Computed values

formula & symmetry & system & theory & remark & result \\
\hline
Si₂N₂O & - & O knock-on, sinoite lattice with c < b < a, 2-fold Si-coordinated site, cell size 200 atoms, temperature 0 K, [0.31 -1 -0.4] knock-on, 80° off the vector to a bonded neighbour, N atom 4.1 Å ahead with a lateral offset of 0.8 Å & r²SCAN molecular dynamics & - & maximum excursion d_max of the primary knock-on atom (PKA) following a recoil of 11.9 eV 2.09 Å; maximum excursion d_max of the primary knock-on atom (PKA) following a recoil of 13.1 eV 3.74 Å; maximum excursion d_max of the primary knock-on atom (PKA) following a recoil of 14.3 eV 3.59 Å \\
the aqueous cleavage of the Si-H bond of Si(SiH3)3-H (a cluster model of silicon) by F⁻ & - & 3 further explicit waters, etchant at 1 mol/L, direct path with no adduct & ωB97M-V/C-PCM//B3LYP-D4 & this method missed its lab check & relative Gibbs energy of the pre-reactive complex (25 °C, separated reactants as zero) 38.3 kJ mol⁻¹; Gibbs energy of activation Δ‡G from separated reactants (silicon–fluorine bond formation, silicon–hydrogen bond cleavage and hydrogen transfer, T = 25 °C) 141.3 kJ mol⁻¹; G(product complex) − G(separated reactants) at 25 °C 0.3 kJ mol⁻¹ \\
gas-phase dissociative ionization e⁻ + SnMe3F → SnMe3 + F⁺ + 2 e⁻ & - & - & PBE0-D3(BJ)//ωB97X-D3(BJ) & not checked against measurements & thermochemical threshold at 0 K 22.61 eV \\
amorphous In-Ga-Zn oxide (In:Ga:Zn = 1:2:1) & - & O atom (bonded to 2 In and 1 Ga; 3.70 Å from the defect) at an O vacancy (charge +2; the missing O was bonded to 2 In and 1 Ga; nearest metals In at 2.4 Å, Ga at 2.6 Å, Ga at 2.8 Å, In at 3.0 Å and Ga at 3.2 Å) & HSE06 on r²SCAN geometries & such values missed their lab check; a learned potential made the glass & ¹⁷O QCC (C_Q) 4.43 MHz \\
α-cristobalite SiO₂(101) with 4.9 single Si-OH groups per nm² & - & reaction Hf-O-H* + ZnEt2 → Hf-O-ZnEt* + C2H6 (next cycle's ligand exchange; following O-H* + HfCl4 → O-HfCl3* + HCl and then O-HfCl3* + H2O → O-HfCl2(OH)* + HCl and then O-HfCl2(OH)* + H2O → O-HfCl(OH)2* + HCl and then O-HfCl(OH)2* + H2O → O-Hf(OH)3* + HCl; the grafted Hf is bonded to one O and one OH of the surface), surface supercell of 1.63 nm² & r²SCAN+rVV10 & - & r(Zn-O), bond formed, in the product geometry 1.84 Å \\
orthorhombic AlHf & Cmcm & chemical (antisite) disorder, long-range order parameter S = 0.00, with 1 fully ordered and 0 fully disordered & PBEsol & the lattice partly rebuilt itself on relaxing; a cell changed shape, which a film might not allow & DOS at E_F 0.67 states/(eV atom); E − E_perfect per atom 0.191 eV per atom \\
zinc-blende GaAs & F-43m & Y on Ga's site, charge 0 & r²SCAN & such values missed their lab check; one k-point can split like atoms by about 0.3 eV & average change in arsenic 3d binding energy from its perfect-crystal value for 4 atoms 2.7 Å from the defect center (initial-state approximation) -0.51 eV; average change in arsenic 3d binding energy from its perfect-crystal value for 4 atoms 4.7 Å from the defect center (initial-state approximation) 0.03 eV \\
Ni & - & substitutional cobalt dopant (Co_Ni) & PBEsol & the same calculation in RPBE missed its lab check & relaxation volume ΔV_rel 0.0 Å3; biaxial strain coefficient of the formation energy, (111) plane, tensile strain positive -1 meV/%; strain derivative of the defect formation energy under uniaxial tension along [100] 0 meV/% \\
MnP-type NiSi with its (010) face coated by a thin layer of melt-quenched Al₂O₃ & - & 48×10¹⁸ atoms/m² layer, arithmetic mean of 2 samples, lateral supercell area 114 Å² & LAK + Boltzmann transport & the same calculation in r2SCAN missed its lab check on pure metals; a learned potential made the layer & complement of the specularity parameter, 1 - p (0 for specular scattering) 0.916; dρ/d(1/t) per surface in the thick-film limit, averaged over transport directions 19.92 μΩ cm nm; Δρ·d per surface, thick-film limit, I ∥ [100] 15.71 μΩ cm nm; Δρ·d per surface, thick-film limit, I ∥ [001] 24.13 μΩ cm nm \\
D022 Ni₃Ta & I4/mmm & - & RPBE & not checked against measurements & λ 0.156; λ_tr along the a axis 0.162; transport electron-phonon coupling constant λ_tr along c 0.169; ω_log 18.4 meV \\
the reaction Ir(acac)(CO)2(g) + 12 N2O(g) → Ir(s) + 7 CO2(g) + 3/2 H2(g) + 12 N2(g) + 2 H2O(g) & - & acac: acetylacetonate & r²SCAN+rVV10//rev-vdW-DF2 & this method missed its lab check, putting depositions too far uphill & reaction energy (electronic) -29.50 eV; reaction Gibbs energy at 200 °C with all gaseous species at partial pressures of 1 bar -36.70 eV; reaction Gibbs energy at 300 °C with all gaseous species at partial pressures of 1 bar -38.02 eV; reaction Gibbs energy at 400 °C with all gaseous species at partial pressures of 1 bar -39.37 eV \\
the aqueous equilibrium [GaCl2(H2O)4]⁺ ⇌ [GaCl2(OH)(H2O)2] + H2O + H⁺ & - & - & ωB97M-V/SMD//B3LYP-D4 with 12 explicit outer waters plus a DLPNO-CCSD(T) correction found without them & the same calculation in ωB97M-V/SMD missed its lab check; the method's mean absolute error on like measurements is 1.9 log units & −log₁₀ K_a (T = 25 °C) 0.3 \\
SiHCl adsorbate on W(110) & - & - & RPBE//rev-vdW-DF2 & the same calculation in rev-vdW-DF2 missed its lab check; some starts fell apart, so it may be short-lived & E_f [SiH₄(g)/HCl(g)/H₂(g) reference] -2.32 eV \\
cleavage of oxygen from surface-bound WO₂, with WO and O both staying adsorbed, on tetragonal WSi₂(112) terminated by silicon & - & - & rev-vdW-DF2 & this method missed its lab check & E_TS − E(gas-phase reactant) -4.50 eV \\
aqueous Si-F bond hydrolysis in the fluorinated SiO₂ cluster model Si(OSiH₃)₃-F with HF assistance & - & 3 added explicit waters, c(etchant) = 1 mol/L, along the associative path & PBE0-D3(BJ)/SMD//B3LYP-D4 & this method missed its lab check; the change with temperature is unreliable & log10 of the pseudo-first-order Eyring rate constant per bond in s⁻¹ at 80 °C and 1 mol/L etchant -1.4 \\
clean InP(110) surface & - & Cl atom (bonded to P of the surface) of reacted Cl2 (split into Cl (on In) and Cl (on P)), adsorbate coverage of 0.68 per nm² & PBEsol ΔSCF on r²SCAN+rVV10 geometries & its lab check passed, but had no case like this; other products may be lower & E_B(Cl 2p3/2) (adsorbate-free surface E_vac = 0, calibrated to one experimental line) 204.22 eV \\